According to r2SCAN meta-GGA, an O atom (bonded to 1 In, 1 Ga and 1 Zn; 3.86 Å from the defect) at interstitial H (charge -1; as a hydroxyl; nearest metals In at 2.3 Å, Ga at 2.5 Å, In at 2.5 Å, Ga at 2.8 Å and Zn at 3.0 Å) in InGaZnO4 quenched into the amorphous state at 3 K ps⁻¹ (remark: such values missed their lab check; a learned potential made the glass; metals trap two of the electrons, and in HSE06 such forms are almost never as stable as charge +1) has a ¹⁷O quadrupolar coupling constant C_Q of 4.02 MHz and an EFG asymmetry parameter η of 0.79. At the TASK on r2SCAN geometries level, crystalline InGaZnO4 (R3m) containing 4.9×10²⁰ cm⁻³ of substitutional Sn on 4% of the In positions (non-SOC calculation, crystal with distinct Ga and Zn layers, ordered array of charge-neutral dopants, undoped lattice constants from r2SCAN) (remark: not checked against measurements) shows a band velocity at the Fermi surface normalized to the undoped band's (corrected for the dopant array's band folding) of 0.99, a Bloch character of the unfolded band at the Fermi energy of 98 %, a Sn character of the band at the Fermi surface of 2.5 % and a projected weight of the undoped band on the atom to be replaced, at the Fermi surface of 1.1 %. At the LAK on r2SCAN geometries level, an O atom (bonded to 1 In and 2 Zn; 3.96 Å from the defect) at an O vacancy (charge 0; the missing O was bonded to 1 In, 1 Ga and 1 Zn; nearest metals Ga at 1.6 Å, Zn at 1.7 Å, In at 2.3 Å, In at 3.0 Å and Zn at 3.1 Å) in In-Ga-Zn oxide (amorphous, 4:2:3 metal atomic ratio) (remark: such values missed their lab check; a learned potential made the glass) shows a ¹⁷O quadrupolar coupling constant C_Q of -2.99 MHz. At the r2SCAN+rVV10 level, bis(ethylcyclopentadienyl)ruthenium adsorbed on a full inhibitor layer of butanethiol (bound by BuSH + OH* → C4H9S* + H2O; 3.0 per nm²), less one molecule per cell, on hydroxylated monoclinic ZrO2(-111) with 4.5 bridging OH nm⁻² (1.33 nm² periodic slab model) (remark: not checked against measurements; includes a rearrangement of the surface) shows an E_ads of the molecule (negative = bound) of -1.07 eV. According to ωB97M-V//ωB97X-D3(BJ), gaseous MoO2I2 (name: diiododioxomolybdenum) (remark: not checked against measurements) has an ionization energy without geometry relaxation of 9.96 eV, an adiabatic IP of 9.88 eV and an adiabatic EA of 3.09 eV. According to rev-vdW-DF2 with HSE06 band edges, Ag replacing W (Ag_W) in tungstenite (WS2) [P63/mmc] (using elemental reference phases for the atomic chemical potentials) (remark: not checked against measurements) has a defect formation energy at mid-gap of 6.15 eV and a ground-state defect charge for EF − EV = Eg/2 of -1 e. At the r2SCAN+rVV10 level, the reaction [C2H3O2]* + RuCp2 → C5H5* + [C2H3O2]Ru(C5H5) (RuCp2 = bis(cyclopentadienyl)ruthenium) at a full inhibitor layer of acetic acid (bound by AcOH + OH* → C2H3O2* + H2O; 3.4 per nm²), less one molecule per cell, on amorphous SiO2 surface with an OH density of 4.1 nm⁻² (1.45 nm² periodic slab model) (remark: not checked against measurements; one patch of a glass that a learned potential made; the slab has a lower form) shows an energy of the adsorbed products relative to the separated reactants of 1.32 eV and an overall reaction energy, separated reactants to separated products of 2.94 eV. At the r2SCAN+rVV10 level, the reaction MoCl5 → MoCl4* + Cl* at a full inhibitor layer of ethanol (bound by EtOH → C2H5O* + ½ H2; 4.2 per nm²), less one molecule per cell, on clean Pt(111) surface (1.67 nm² periodic slab model) (remark: not checked against measurements; the inhibitors move aside, over an unknown barrier) shows an energy of the adsorbed products relative to the separated reactants of -1.77 eV. According to GGA-PBEsol, the H-O pair (H_i–O_i) in Ge (at the measured lattice, charge +1, C2 symmetry, local vibrational mode: the 3rd highest of 5) has a harmonic frequency calculated in the 64-atom host supercell with one k-point of 603 cm^-1. At the transition-state theory with Eckart tunneling on PW6B95-D3(BJ)//ωB97X-D3(BJ) level, the gas-phase reaction Si(CH3)3(OCH3) + cyclo[OSiH2OSiH2] → Si(CH3)3(OSiH2OSiH2OCH3) (second reactant: a molecular model of a siloxane ring of two Si; surface modeled: silica) (remark: not checked against measurements) shows a log10 k at 100 °C (high-pressure limit, k in cm³ molecule⁻¹ s⁻¹) of -19.5, a log10 k at 200 °C (high-pressure limit, k in cm³ molecule⁻¹ s⁻¹) of -18.8, a log10 k at 300 °C (high-pressure limit, k in cm³ molecule⁻¹ s⁻¹) of -18.3 and a log10 k at 400 °C (high-pressure limit, k in cm³ molecule⁻¹ s⁻¹) of -17.9. At the GGA-PBEsol level, brittle cleavage along a (0001) sheet of Al solutes occupying Co lattice sites in Co [P63/mmc] (Al areal density 4.78 nm⁻², i.e. 1 per 4 in-plane primitive cells, uncharged cell, interlayer spacing 1.98 Å at the cut) shows an energy per unit area to pull the two half-crystals rigidly apart by 2.2 Å of 4.489 J/m² and a decohesion energy for complete rigid separation of 4.819 J/m². At the RPBE//r2SCAN+rVV10 level, the reaction N2(g) → N2* (addition to dangling bonds; one N atom bonds to each site) at an atom of a step's edge and a top atom bonded to it (bare Si and bare C) on 4H-SiC(000-1) with bilayer-height steps and H termination away from the reaction site (2.62 nm² simulation cell) (remark: not checked against measurements) shows an E_ads of the unreacted molecule (negative = bound) of 0.11 eV and an E(product) − E(separated reactants) of 1.30 eV. According to ωB97M-V/C-PCM//B3LYP-D4, the aqueous cleavage of the Si-O bond of SiF3-OSO2OH (a cluster model of SiO2 in sulfuric acid) by water (helped by H3PO4) (3 further explicit waters, etchant at 1 mol/L, associative path) (remark: this method missed its lab check; the change with temperature is unreliable; a lower path may exist) has a log10 k (Eyring, per bond, k in s⁻¹, 80 °C, 1 M etchant) of 8.2 and a log10 k (Eyring, per bond, k in s⁻¹, 160 °C, 1 M etchant) of 9.2. According to ωB97M-V//ωB97X-D3(BJ), the gas-phase dissociation Ir(C5Me5)(cod)⁺ → Ir(cod) + C5Me5⁺ (cod: 1,5-cyclooctadiene) (remark: not checked against measurements) has a reaction energy for dissociation at 0 K of 5.82 eV. At the r2SCAN molecular dynamics level, one impact of a neutral 25 eV Ar atom on Si(100)-(2×1):H with one H per dimer Si atom (incident along the normal, aimed at a point 0.1 Å from the middle of the widest gap between the top atoms, on a line that passes 1.91 Å from Si 1.2 Å below the top and 0.15 Å from Si 2.5 Å below the top, slab at 0 K, at the moment of the greatest force on the projectile) (remark: the slab is thin for this impact; one trajectory, not a mean) shows an instantaneous penetration depth of the projectile from the topmost host atom (negative above it) of 1.09 Å. At the ωB97M-V without VV10//ωB97X-D3(BJ) level, gaseous GeH(OMe) (name: hydrido(methoxo)germanium) shows a μ_tot of 0.84 D. According to RPBE-D3//r2SCAN+rVV10, MeNH2 adsorbed on hydroxylated monoclinic HfO2(-111), with 2.3 terminal OH and 2.3 bridging OH per nm² (intact molecule, surface coverage 0.76 nm^-2) (remark: not checked against measurements) has an electronic adsorption energy ΔE_ads, exothermic negative of -1.39 eV. According to r2SCAN-D4//ωB97X-D3(BJ), a reaction intermediate of TiI4 + AlH(CH3)2 → TiHI3 + Al(CH3)2I (ligand exchange, gas phase) (2S+1 = 1, both reactant-side and product-side bonds present) (remark: not checked against measurements) has a H − H(separated reactants) at 298 K of -81.4 kJ/mol. According to transition-state theory on r2SCAN+rVV10, the reaction H* + H* → H2(g) (recombinative desorption) at neighbouring atoms of two dimers in one row (Si-H and Si-H) on H-covered Si0.25Ge0.75(001)-2×1 (2.51 nm² cell) (remark: this method missed its lab check on barriers; one random arrangement of the alloy) has a decadic logarithm of the kinetic constant for passing over the barrier, k in s⁻¹, at 300 °C of -6.5, a decadic logarithm of the kinetic constant for passing over the barrier, k in s⁻¹, at 400 °C of -3.4 and a decadic logarithm of the kinetic constant for passing over the barrier, k in s⁻¹, at 500 °C of -1.2. At the ωB97M-V//ωB97X-D3(BJ) level, Au(C2H4)⁺ → Au⁺ + C2H4 (gas phase) (remark: not checked against measurements) shows a reaction energy for dissociation at 0 K of 2.70 eV. According to harmonic transition-state theory on RPBE//rev-vdW-DF2, the reaction SiH2CH3(a) → SiHCH3(a) + H(a) on IrSi(011), Si termination, b < a < c axis convention (remark: no saddle was found on the path) has a log₁₀ of the forward rate constant kf (s⁻¹) at 200 °C of 10.5, a log₁₀ of the forward rate constant kf (s⁻¹) at 300 °C of 11.1, a log₁₀ of the forward rate constant kf (s⁻¹) at 400 °C of 11.5 and a log10 kb (s⁻¹ per site, unit coverages) at 300 °C of 9.0. At the r2SCAN meta-GGA level, wurtzite AlN alloyed with Sr and Si at 4.17% and 4.17% of the cation sites, respectively (fully relaxed, single Al44Sr2Si2N48 SQS, single domain) (remark: the same calculation in r2SCAN+rVV10 missed its lab check) shows a 33 component of the piezoelectric strain tensor d of 5.3 pm/V, a 31 component of the piezoelectric strain tensor d of -2.1 pm/V, a 15 component of the piezoelectric strain tensor d of -3.2 pm/V and a thin-film piezoelectric coefficient d33,f along c, substrate-clamped of 4.03 pm/V. At the transition-state theory on HSE06-D3(BJ)//r2SCAN+rVV10 level, the reaction O-H* + Hf(OtBu)4 → O-Hf(OtBu)3* + tBuOH (Hf(OtBu)4 = tetrakis(tert-butoxo)hafnium) on amorphous TiO2 surface with an OH density of 4.1 nm⁻² (surface cell area 1.46 nm², p = 10 Pa) (remark: r2SCAN+rVV10 missed its lab check on sticking probabilities; an upper limit; crowded by its periodic images; no saddle was found; one patch of a glass that a learned potential made; the path is probably at a poor site) shows a log10(r_net / s⁻¹) per site at 150 °C, competing reactions neglected of 3.6, a log10(r_net / s⁻¹) per site at 250 °C, competing reactions neglected of 4.0, a log10(r_net / s⁻¹) per site at 350 °C, competing reactions neglected of 4.0 and a log10(r_net / s⁻¹) per site at 450 °C, competing reactions neglected of 4.0. According to harmonic transition-state theory on r2SCAN+rVV10//rev-vdW-DF2, the reaction Mo(N(CH3)2)* + H* → Mo* + HN(CH3)2* on Mo(111) (remark: the same calculation in rev-vdW-DF2 missed its lab check on barriers; a lower minimum lies just before the saddle) has a log10 k_fwd (s⁻¹ per site, unit coverages) at 200 °C of -5.0, a log10 k_fwd (s⁻¹ per site, unit coverages) at 300 °C of -1.7 and a log10 k_fwd (s⁻¹ per site, unit coverages) at 400 °C of 0.7.